Simulation summary

Crystal, Symmetry, Functional, Result
NaH2AsO4·H2O, P212121, r²SCAN, n-type DOS effective mass 0.52 m_e; effective density of states in the conduction band at 300 K 9.4e+18 cm⁻³; energy separation between the two lowest conduction bands 1.18 eV; effective mass (holes) 22 m_e; density-of-states mass m_d* for holes 21 m_e; N_v at 300 K 2.4e+21 cm⁻³
CsMnTiBr6, C2, r2SCAN+U+rVV10, n-type DOS effective mass 8.0 m_e; effective density of states in the conduction band at 300 K 5.7e+20 cm⁻³; gap to the next-higher conduction band in the same spin channel 0.06 eV; absolute energy difference between the majority- and minority-spin conduction band edges 0.70 eV; effective mass (holes) 6.7 m_e; density-of-states mass m_d* for holes 7.2 m_e
CuAuF₆, "R-3, No. 148", r²SCAN, n-type DOS effective mass 3.7 m_e; effective density of states in the conduction band at 300 K 1.8e+20 cm⁻³; gap to the next-higher conduction band in the same spin channel 0.57 eV; absolute energy difference between the majority- and minority-spin conduction band edges 0.56 eV; effective mass (holes) 0.60 m_e; density-of-states mass m_d* for holes 1.7 m_e
ordered Rb₀.₅K₀.₅O₂, "C2/m, No. 12", r²SCAN, n-type DOS effective mass 2.0 m_e; effective density of states in the conduction band at 300 K 7.4e+19 cm⁻³; gap to the next-higher conduction band in the same spin channel 0.24 eV; absolute energy difference between the majority- and minority-spin conduction band edges 4.12 eV; effective mass (holes) 3.5 m_e; density-of-states mass m_d* for holes 2.7 m_e
AgReO₂F₄, "P-42₁m, No. 113", r2SCAN+rVV10, n-type DOS effective mass 18 m_e; effective density of states in the conduction band at 300 K 2e+21 cm⁻³; energy separation between the two lowest conduction bands 0.00 eV; effective mass (holes) 7.8 m_e; density-of-states mass m_d* for holes 17 m_e; N_v at 300 K 1.7e+21 cm⁻³
Na4OsO5, I4, r²SCAN, n-type DOS effective mass 3.5 m_e; effective density of states in the conduction band at 300 K 1.7e+20 cm⁻³; gap to the next-higher conduction band in the same spin channel 0.34 eV; absolute energy difference between the majority- and minority-spin conduction band edges 0.60 eV; effective mass (holes) 5.0 m_e; density-of-states mass m_d* for holes 4.3 m_e
KGdTe₂, "R-3m, No. 166", r2SCAN+rVV10, n-type DOS effective mass 1.1 m_e; effective density of states in the conduction band at 300 K 2.8e+19 cm⁻³; gap to the next-higher conduction band in the same spin channel 0.02 eV; effective mass (holes) 0.60 m_e; density-of-states mass m_d* for holes 1.1 m_e; N_v at 300 K 2.8e+19 cm⁻³
C₁₅H₁₅FN₂OS, "Cc, No. 9", r2SCAN+rVV10, n-type DOS effective mass 15 m_e; effective density of states in the conduction band at 300 K 1.5e+21 cm⁻³; energy separation between the two lowest conduction bands 0.00 eV; effective mass (holes) 2.3 m_e; density-of-states mass m_d* for holes 3.7 m_e; N_v at 300 K 1.8e+20 cm⁻³
V₄OF₁₁, "P1, No. 1", r2SCAN+U, n-type DOS effective mass 4.6 m_e; effective density of states in the conduction band at 300 K 2.5e+20 cm⁻³; gap to the next-higher conduction band in the same spin channel 0.21 eV; absolute energy difference between the majority- and minority-spin conduction band edges 1.16 eV; effective mass (holes) 11 m_e; density-of-states mass m_d* for holes 4.2 m_e
YOF, "Pnma, No. 62", r²SCAN, n-type DOS effective mass 7.5 m_e; effective density of states in the conduction band at 300 K 5.2e+20 cm⁻³; energy separation between the two lowest conduction bands 0.00 eV; effective mass (holes) 3.0 m_e; density-of-states mass m_d* for holes 4.6 m_e; N_v at 300 K 2.5e+20 cm⁻³
RuSi₂, "Cmce, No. 64", r²SCAN, n-type DOS effective mass 1.5 m_e; effective density of states in the conduction band at 300 K 4.7e+19 cm⁻³; energy separation between the two lowest conduction bands 0.00 eV; effective mass (holes) 0.20 m_e; density-of-states mass m_d* for holes 0.19 m_e; N_v at 300 K 2.1e+18 cm⁻³
BaSrTi₂N₄, "P4mm, No. 99", r²SCAN, n-type DOS effective mass 1.1 m_e; effective density of states in the conduction band at 300 K 2.8e+19 cm⁻³; energy separation between the two lowest conduction bands 1.20 eV; effective mass (holes) 1.0 m_e; density-of-states mass m_d* for holes 4.1 m_e; N_v at 300 K 2.1e+20 cm⁻³
TlBC₄N₄, "I4₁/a, No. 88", r²SCAN, n-type DOS effective mass 2.9 m_e; effective density of states in the conduction band at 300 K 1.3e+20 cm⁻³; energy separation between the two lowest conduction bands 0.00 eV; effective mass (holes) 4.2 m_e; density-of-states mass m_d* for holes 9.9 m_e; N_v at 300 K 7.8e+20 cm⁻³
Ba₂BePaS₅, "P2₁, No. 4", r2SCAN+rVV10, n-type DOS effective mass 0.76 m_e; effective density of states in the conduction band at 300 K 1.7e+19 cm⁻³; gap to the next-higher conduction band in the same spin channel 0.25 eV; density-of-states mass m_d* for holes 18 m_e; N_v at 300 K 1.9e+21 cm⁻³; ΔE to next VB (same spin) 0.00 eV
Sr₂YMoO₆, "C2/m, No. 12", r2SCAN+U, n-type DOS effective mass 2.3 m_e; effective density of states in the conduction band at 300 K 8.9e+19 cm⁻³; gap to the next-higher conduction band in the same spin channel 0.14 eV; effective mass (holes) 6.8 m_e; density-of-states mass m_d* for holes 11 m_e; N_v at 300 K 9.2e+20 cm⁻³
C12H12I2N2Zn, C2/c, r2SCAN+rVV10, n-type DOS effective mass 13 m_e; effective density of states in the conduction band at 300 K 1.2e+21 cm⁻³; energy separation between the two lowest conduction bands 0.00 eV; effective mass (holes) 3.3 m_e; density-of-states mass m_d* for holes 5.2 m_e; N_v at 300 K 3e+20 cm⁻³